LaCl3(10-10), ligand transfer Cl* + Hhfac → hfac* + HCl, which hands hfac to a top La atom (originally bonded to 8 Cl), 1.96 nm² cell | r2SCAN+rVV10 | Bader charge of the reacting La atom in the activated complex: 2.18 e | Bader charge of the reacting Cl atom in the activated complex: -0.38 e | Bader charge of the reacting H atom in the activated complex: 0.36 e